Crystal, Symmetry, Functional, Shear modulus [GPa], Young's modulus [GPa]
Ti5Be2B4, Imm2, DFT (r2SCAN), 156, 360